Simulation summary

## cubic IrRh7 [Fm-3m, #225]
LDA results
volume: 13.3 Å³ per atom

## triclinic RbAsCl3F [P1, #1], -4.5% biaxial strain in the (001) plane, other dimensions held
PBEsol results
mean distance to the nearest neighbour: 2.303 Å

## triclinic BeInAlTeSe3 [P1, #1]
r2SCAN results
energy of formation: -0.77 eV per atom

## monoclinic Na2PbGeTe3Se [Cm, #8]
PET-MAD-S 1.6 (machine-learned potential) results
volume: 30.3 Å³ per atom